DFT results

When the reaction Ni(tmeda)Cl* + AlH(CH3)2Cl* → Ni(tmeda)(CH3)Cl* + AlH(CH3)Cl* on Al-terminated Ni2Al3(10-11) (tmeda: tetramethylethylenediamine) is calculated with rev-vdW-DF2 (remark: the barrier may be far too high, as the path may not begin at the reactant's lowest pose), the Al-C bond length in the transition state (breaking bond) is 3.49 Å, the length of the forming Ni-C bond in the transition state is 3.28 Å, the transition-state imaginary-mode wavenumber with immobile slab atoms, sign dropped is 77 cm^-1, the Bader charge on the adsorbate in the transition state (net) is -3.57 e and the ZPE correction to the forward barrier is -0.08 eV.